Q: What does rVV10 give for ZrMoS4 [Pmmn] (uniaxial ε_[100] = +3.6%, ε⊥ = 0)?
A: The minimum optical phonon frequency ω_min at the Γ point (imaginary modes negative) is 22.73 cm^-1.

Q: What does hybrid DFT (HSE06) give for Ga2Al2N3P [P3m1] (+0.8% equibiaxial strain in (0001)) (remark: without LO-TO splitting)?
A: The maximum zone-center phonon frequency (no LO-TO splitting) is 753 cm^-1.